Computed values

Q: What does DFT (r2SCAN) give for an O atom (bonded to 1 In and 2 Ga; 3.50 Å from the defect) at an O vacancy (charge +2; the missing O was bonded to 1 In and 2 Ga; nearest metals In at 2.4 Å, Ga at 2.5 Å, Ga at 2.6 Å, Ga at 2.8 Å and Ga at 3.2 Å) in a-In-Ga-O (cation ratio In:Ga = 1:2) (remark: such values missed their lab check; a learned potential made the glass; includes a lasting rearrangement of the glass)?
A: The quadrupole coupling C_Q of ¹⁷O is 4.83 MHz and the field-gradient asymmetry η is 0.86.

Task: estimate the harmonic transition-state theory on optB88-vdW//rev-vdW-DF2 result for the dissociation of adsorbed Al(C2H5)Cl into adsorbed Al(C2H5) and Cl on the Al/Ru-terminated RuAl(110) surface (remark: the same calculation in rev-vdW-DF2 missed its lab check on barriers).
Answer: log10 of the forward rate constant in s⁻¹ (200 °C) 11.4, log10 of the forward rate constant in s⁻¹ (300 °C) 11.7, log10 of the forward rate constant in s⁻¹ (400 °C) 12.0 and log10 of the backward rate constant in s⁻¹ (300 °C, per site at unit coverages) 11.6

Task: estimate the RPBE//rev-vdW-DF2 result for CH3N(CH2)CH2CH2N(CH3)CH3* → CH3N(CH)CH2CH2N(CH3)CH3* + H* on the Al-terminated Ni2Al3(10-11) surface (remark: the barrier may be too low, as DFT didn't follow the whole path).
Answer: activation barrier from the adsorbed reactant 0.99 eV

Q: What does DD-PBE0 on HSE06 geometries give for a Li_{i}-Mg_{Si} pair in α-quartz SiO2 (P3_221, no. 154) (charge 0, spin 1/2, about C1 symmetry, nucleus: O with 2 Si at 1.59 to 1.63 Å, 2.53 Å from the atom with the most spin)?
A: The isotropic ¹⁷O hyperfine coupling a is -2.85 MHz, the axial ¹⁷O hyperfine coupling b (A∥ = a + 2b) is -6.28 MHz, the quadrupole coupling eQVzz/h of ¹⁷O is -5.31 MHz and the net spin on the atom (in its Voronoi cell) is 0.029 electrons.

Q: What does r2SCAN-D4/SMD//B3LYP-D4 give for the aqueous cleavage of the Si-O bond of Si(OH)3-OAl(OH)3⁻ (a cluster model of a silicate of Al) by HF with H3O⁺ (explicit solvation by 3 extra waters, 1 molar etchant in preassociated form, associative channel, distinct from the lowest channel identified) (remark: this method missed its lab check; the metal has fewer neighbors than in many solids, so may react far more easily than its film; the metal may hold too few waters; forms with a further bridge, which can be much lower, were left out)?
A: The Gibbs energy barrier at 25 °C (largest rise from the reactants or any minimum reached first) is 46.5 kJ/mol.

Q: What does r2SCAN on r2SCAN+rVV10 geometries give for a surface Cu atom (bonded to 9 Cu, and to Cl of the adsorbate; level with the adsorbate-free surface's top heavy atom; one of 3 alike) beside the adsorbed product of the step BCl3 → BCl2* + Cl* on bare Cu(111) (coverage 1.14 per nm²) (remark: the product may have lower forms)?
A: The Bader charge of Cu (ground state) is 0.14 e and the Bader charge of Cu (with the core hole, counting its charge) is 0.64 e.

Q: What does hybrid DFT (HSE06) give for a Va_{Ga}-Zn_{Ga} pair in GaN (charge -1, spin 3/2, about C1 symmetry, nucleus: Ga with 4 N at 1.90 to 1.96 Å, 1.9 Å from the atom with the most spin) (remark: the isotropic part lacks core polarization)?
A: The principal ⁶⁹Ga hyperfine value (smallest in size) is -35.3 MHz, the principal ⁶⁹Ga hyperfine value (middle in size) is -37.1 MHz and the principal ⁶⁹Ga hyperfine value (largest in size) is -38.0 MHz.

Task: estimate the hybrid DFT (HSE06) result for a Zr_{Al}-Ga_{Al} pair in alpha-Al2O3 (R-3c, no. 167) (charge 0, spin 1/2, about C1 symmetry, nucleus: O with 2 Al at 1.82 to 1.86 Å, 1 Ga at 2.07 Å and 1 Zr at 2.19 Å, 2.19 Å from the atom with the most spin) (remark: this charge is never the stable one).
Answer: principal ¹⁷O hyperfine value (smallest in size) -3.57 MHz, principal ¹⁷O hyperfine value (middle in size) -3.90 MHz, principal ¹⁷O hyperfine value (largest in size) -14.9 MHz and core-polarization part of the isotropic ¹⁷O hyperfine coupling 1.81 MHz

Task: estimate the HSE06 (partly with r2SCAN force constants) + T-matrix and Boltzmann transport result for the point defect B_{i} in Si (charge state -1, free-carrier scattering neglected, defect concentration 1 × 10²⁰ cm⁻³) (remark: the same calculation in r2SCAN missed its lab check on dopants that give free carriers; rough, as its electronic state depends on the k-points).
Answer: lattice thermal conductivity at 300 K (with only the defect's force-constant change, as if it had no mass) 79.7 W/(m K)

Task: estimate the r2SCAN+rVV10 result for the reaction Si-O + HBr → Si-Br + H-O of one molecule with one Si-O bond in amorphous SiO2 with one OH group to six Si (modelled as Si36O75H6) (at one 1.61 Å bond picked as typical, with the attacked Si bonded to 4 O, and the leaving O to 2 Si at an angle of 170° to the bond, in the product) (remark: the glass is a bond-switching model; the attacked bond doesn't fully break).
Answer: Bader charge of the attacked Si 3.15 e, Bader charge of the leaving O -1.52 e, Bader charge of the molecule's Br -0.66 e and Bader charge of the transferred H 0.66 e

Q: What does r2SCAN on HSE06 geometries give for a Va_{Si}-Va_{O} pair in zircon-type ZrSiO4 (charge -1, spin 1/2, about C1 symmetry, nucleus: Zr with 8 O at 2.00 to 2.40 Å, 2.15 Å from the atom with the most spin) (remark: this charge is never the stable one; the isotropic part is numerically unsure by about 3 MHz; the isotropic part lacks core polarization; in a test radical the isotropic part was over 25% off the all-electron value)?
A: The isotropic ⁹¹Zr hyperfine coupling a is -3.36 MHz.

Q: What does r2SCAN+rVV10 give for a 6-atom Bi cluster on β-Si3N4(10-10) with 4.5 NH2 and 4.5 NH per nm² (unreacted with the surface) (remark: this method missed its lab check)?
A: The energy of the heaped or upright form less the flat-lying form is -1.80 eV.